DFT results

Q: What does PBEsol give for vanadium diffusion along the (101̄2)[12̄10] symmetric tilt grain boundary in hexagonal close-packed ruthenium (remark: the same calculation in r2SCAN missed its lab check; may depend on the cell's width)?
A: The migration barrier of the V interstitial or interstitialcy (along [10-1-1]) is 2.12 eV.